Computed values

We ran r2SCAN meta-GGA on the (201) surface of Sc2Ni2Zn (P4/mbm) (no spin) and found that its work function is 3.67 eV.

We ran r2SCAN meta-GGA on the (013) face of Ga4Mg2Sm (Immm) and found that its work function is 3.81 eV.

We ran r2SCAN meta-GGA on the (111) face of MoTa (Cmmm) and found that its work function is 4.68 eV.

When the (013) face of Co2FeY2 (Immm) is calculated with r2SCAN meta-GGA, the work function is 3.46 eV.

We ran r2SCAN meta-GGA on the (101) surface of Mn2FeAl3 (C2/m) and found that its work function is 4.55 eV.

When the (113) face of Zn2Cu10Ca (Fmmm) is calculated with r2SCAN meta-GGA, the work function is 4.14 eV.

When the (12-34) face of Ru6Zr5Mg (P-3m1) is calculated with r2SCAN meta-GGA, the work function is 3.55 eV.

When the (20-21) face of Sn2Sc6O (P-3m1) is calculated with r2SCAN meta-GGA, the work function is 3.53 eV.

When the (001) face of ZrSc4O (C2/c) is calculated with r2SCAN meta-GGA, the work function is 3.12 eV.

We ran r2SCAN+rVV10 on the (110) face of TlSc3O (Pm-3m) and found that its work function is 3.36 eV.

We ran r2SCAN+rVV10 on the (01-15) face of Th3Pr2 (R-3m) and found that its work function is 3.45 eV.

We ran r2SCAN meta-GGA on the (111) face of Rh13Mn3 (Im-3m) and found that its work function is 4.90 eV.

When the (111) face of Pd20Mn3P6 (Fm-3m) is calculated with r2SCAN meta-GGA, the work function is 4.76 eV.

We ran r2SCAN meta-GGA on the (11-21) face of Ga3Co2Th (P6/mmm) and found that its work function is 3.73 eV.

We ran r2SCAN meta-GGA on the (211) face of Co8Fe (I4/mmm) and found that its work function is 4.55 eV.

When the (100) face of Zr3Si (P4_2/n) is calculated with r2SCAN meta-GGA, the work function is 3.49 eV.

When the (101) surface of Au2ZnAl2 (Pmmn) is calculated with r2SCAN meta-GGA, the work function is 4.51 eV.

When the (001) face of Th5BS4 (I4/m) is calculated with r2SCAN meta-GGA, the work function is 2.44 eV.

We ran r2SCAN meta-GGA on the (101) face of Be2Mo2Ta (P4/mbm) and found that its work function is 3.98 eV.

In experiments on VO2 (P21/c), the work function is 4.81 eV. When the (001) face of vanadium(IV) oxide(B) is calculated with r2SCAN meta-GGA, the work function is 5.08 eV.

When the (301) face of Ga3Nb5 (I4/mcm) is calculated with DFT (PBEsol), the work function is 4.17 eV.

We ran r2SCAN meta-GGA on the (111) face of GaHf4Si (P4/mcc) and found that its work function is 3.91 eV.

When the (010) face of AuY3O (Pnma) is calculated with r2SCAN+rVV10, the work function is 3.14 eV.

When the (1-21) surface of Fe13Sn2 (P-1) is calculated with r2SCAN meta-GGA, the work function is 4.58 eV.